Computed values

- bare Ru(0001) surface, reaction Ru(tmm)(CO)3 → Ru(tmm)(CO)2* + CO* (Ru(tmm)(CO)3 = tricarbonyl(trimethylenemethane)ruthenium) at a full inhibitor layer of 1,2-ethanedithiol (bound by ethanedithiol → C2H5S2* + ½ H2; 3.2 per nm²), supercell area of 1.57 nm²: r2SCAN+rVV10 (remark: not checked against measurements; the inhibitors move aside, over an unknown barrier) reaction energy (from the separated reactants to the adsorbed products) -1.23 eV
- amorphous SiO2 with 4.1 OH per nm², reaction O-H* + AlH3(NMe3) → O-AlH2(NMe3)* + H2 (AlH3(NMe3) = trihydrido(trimethylamine)aluminium), 1.45 nm² cell: ωB97M-V//r2SCAN+rVV10 (remark: not checked against measurements; one patch of a glass that a learned potential made; the slab has a lower form) reaction energy (from the separated reactants to the adsorbed products) -2.30 eV, reaction energy (from the separated reactants to the separated products) -2.21 eV, desorption energy of the gaseous product 0.08 eV
- bare TiN(100), reaction C5H13O2Si* + H2O → C5H14O3Si + H* at a full inhibitor layer of trimethoxy(propyl)silane (bound by Si(nPr)(OMe)3 → SiC5H13O2* + CH3O*; 1.7 per nm²), 1.78 nm² cell: rev-vdW-DF2//r2SCAN+rVV10 (remark: r2SCAN+rVV10 missed its lab check on layers' densities and losses; its electronic state is in doubt; other bonds change too) reaction energy (from the separated reactants to the adsorbed products) 0.06 eV, desorption energy of the gaseous product 1.01 eV
- bare W(110) surface, reaction [C8H20NSi]* + HfCl4 → Cl* + [C8H20NSi]HfCl3* at a full inhibitor layer of (tert-butyl)(dimethylamino)dimethylsilane (bound by SiMe2(tBu)(NMe2) → SiC8H20N* + ½ H2; 2.0 per nm²), supercell area of 1.48 nm²: optB88-vdW//r2SCAN+rVV10 (remark: not checked against measurements) reaction energy (from the separated reactants to the adsorbed products) 0.45 eV
- bare Cu(111) surface, reaction HfCl4 → HfCl3* + Cl* at a full inhibitor layer of phenylphosphonic acid (bound by PhPO3H2 → PC6H6O3* + ½ H2; 4.7 per nm²), less one molecule per cell,, supercell area of 1.48 nm²: optB88-vdW//r2SCAN+rVV10 (remark: not checked against measurements; the inhibitors move aside, over an unknown barrier) reaction energy (from the separated reactants to the adsorbed products) -1.97 eV
- amorphous MoO3 with 4.1 OH per nm² (a model of molybdenum's native oxide), reaction C6H6N* + H2 → aniline + H* at a full inhibitor layer of aniline (bound by aniline + OH* → C6H6N* + H2O; 2.7 per nm²), 1.46 nm² cell: rev-vdW-DF2//r2SCAN+rVV10 (remark: r2SCAN+rVV10 missed its lab check on layers' densities and losses; a structure isn't fully relaxed; one patch of a glass that a learned potential made) reaction energy (from the separated reactants to the separated products) 1.18 eV, desorption energy of the gaseous product 0.73 eV
- β-Si₃N₄(0001) surface terminated with 6.0 Si-H and 6.0 NH groups per nm², reaction N-H* + Ru(EtCp)2 → N-Ru(EtCp)* + EtCpH (Ru(EtCp)2 = bis(ethylcyclopentadienyl)ruthenium), supercell area of 1.50 nm²: optB88-vdW//r2SCAN+rVV10 (remark: not checked against measurements; the gaseous product is hardly bound there) reaction energy (from the separated reactants to the adsorbed products) 1.57 eV
- amorphous HfO₂ with 6.7×10¹⁴ OH/cm², reaction HfCl4 → HfCl3* + Cl* at a full inhibitor layer of phenylphosphonic acid (bound by PhPO3H2 + OH* → PC6H5O3* + H* + H2O; 3.3 per nm²), less one molecule per cell,, supercell area of 1.19 nm²: rev-vdW-DF2//r2SCAN+rVV10 (remark: not checked against measurements; in the adsorbed product the ligand only bridges to the surface; one patch of a glass that a learned potential made) reaction energy (from the separated reactants to the adsorbed products) -0.77 eV
- bare Mo(110) surface, reaction [C7H15F3NSi]* + MoCl5 → Cl* + [C7H15F3NSi]MoCl4* at a full inhibitor layer of (dimethylamino)dimethyl(3,3,3-trifluoropropyl)silane (bound by SiMe2(C2H4CF3)(NMe2) → SiC7H15NF3* + ½ H2; 2.0 per nm²), supercell area of 1.54 nm²: r2SCAN+rVV10 (remark: not checked against measurements) reaction energy (from the separated reactants to the adsorbed products) -4.85 eV
- bare Co(0001), reaction Ru(EtCp)(dmpd) → Ru(EtCp)* + dmpd* (Ru(EtCp)(dmpd) = (2,4-dimethylpentadienyl)(ethylcyclopentadienyl)ruthenium), 0.84 nm² cell: optB88-vdW//r2SCAN+rVV10 (remark: not checked against measurements) reaction energy (from the separated reactants to the adsorbed products) -2.06 eV
- hydrogen-passivated Si₀.₅Ge₀.₅(100)-(2×1) surface with a single H on every dimer atom, reaction Si-H* + Ru(EtCp)2 → Si-Ru(EtCp)* + EtCpH (Ru(EtCp)2 = bis(ethylcyclopentadienyl)ruthenium), supercell area of 1.22 nm²: optB88-vdW//r2SCAN+rVV10 (remark: not checked against measurements; one random arrangement of the alloy) reaction energy (from the separated reactants to the adsorbed products) 0.63 eV, reaction energy (from the separated reactants to the separated products) 1.88 eV, desorption energy of the gaseous product 1.25 eV
- bare cubic-phase TaN(100) with a distortion, reaction SiMe3(NMe2) → C5H14NSi* + H* (by C-H scission, on the surface's metal atoms; SiMe3(NMe2) = (dimethylamino)trimethylsilane), supercell area of 1.54 nm²: RPBE//r2SCAN+rVV10 (remark: not checked against measurements; a structure isn't fully relaxed; its electronic state is in doubt; the ideal slab's distortion is peculiar to this cell) reaction energy (from the separated reactants to the adsorbed products) -0.26 eV
- ZnO(0001) (wurtzite, hydroxylated, bridging OH 5.6/nm²), reaction O-[C3H9Si]* + MoO2Cl2 → O-MoOCl2(O[C3H9Si])* at a full inhibitor layer of (dimethylamino)trimethylsilane (bound by SiMe3(NMe2) + H* → SiC3H9* + C2H7N; 2.8 per nm²), less one molecule per cell,, supercell area of 1.44 nm²: optB88-vdW//r2SCAN+rVV10 (remark: not checked against measurements; other bonds change too; the polar slab has an unscreened field) reaction energy (from the separated reactants to the adsorbed products) -1.66 eV
- H-passivated Si(110) with a single H bonded to every outermost Si atom, reaction Si-H* + HfCp(NMe2)3 → Si-Hf(NMe2)3* + CpH (HfCp(NMe2)3 = (cyclopentadienyl)tris(dimethylamido)hafnium), supercell area of 1.25 nm²: optB88-vdW//r2SCAN+rVV10 (remark: not checked against measurements; the gaseous product is hardly bound there) reaction energy (from the separated reactants to the adsorbed products) 1.22 eV
- wurtzite CoO(0001) with 5.7 bridging OH per nm² (a model of native cobalt oxide), reaction O-H* + Hf(NMe2)4 → O-Hf(NMe2)3* + HNMe2 (Hf(NMe2)4 = tetrakis(dimethylamido)hafnium) at a full inhibitor layer of bis(dimethylamino)dimethylsilane (bound by SiMe2(NMe2)2 + H* → SiC4H12N* + C2H7N; 2.8 per nm²), less one molecule per cell,, supercell area of 1.40 nm²: r2SCAN+rVV10 (remark: not checked against measurements) reaction energy (from the separated reactants to the adsorbed products) -0.56 eV, reaction energy (from the separated reactants to the separated products) -0.55 eV
- bare Pt(111) surface, reaction C4H10O3P* + H2O → BuPO3H2 + OH* at a full inhibitor layer of butylphosphonic acid (bound by BuPO3H2 → PC4H10O3* + ½ H2; 4.8 per nm²), supercell area of 1.67 nm²: r2SCAN+rVV10 (remark: this method missed its lab check on layers' densities and losses) reaction energy (from the separated reactants to the adsorbed products) 0.68 eV